DFT-PBEsol run on AlN with 33.3% cation-site Sc doping in the layered-hexagonal (h-BN-type) phase, layers held planar, epitaxial constraint: wurtzite-phase (0001), biaxial strain +1%, single quasirandom configuration, Al32Sc16N48 (remark: not checked against measurements) finished: energy relative to the wz film = 126.7 meV per formula unit
DFT-PBEsol run on layered hexagonal (held flat) GaN with Sc on 8.33% of the cation sites, clamped to the wurtzite phase's (0001) plane at +2% biaxial strain, one quasi-random Ga44Sc4N48 cell (remark: not checked against measurements) finished: energy relative to the wz film = 392.5 meV per formula unit
DFT (r2SCAN) run on Al0.67Sc0.33N with 8.33% cation-site B doping in the layered-hexagonal (h-BN-type) phase, layers held planar, epitaxial constraint: wurtzite-phase (0001), biaxial strain +2%, single quasirandom configuration, Al28Sc16B4N48 (remark: not checked against measurements) finished: energy relative to the wz film = 143.3 meV per formula unit
HSE06 on r²SCAN+rVV10 geometries run on AlN with 33.3% cation-site Lu doping in the layered-hexagonal (h-BN-type) phase, layers held planar, epitaxial constraint: wurtzite-phase (0001), biaxial strain +1%, single quasirandom configuration, Al32Lu16N48 (remark: not checked against measurements) finished: energy relative to the wz film = 273.0 meV per formula unit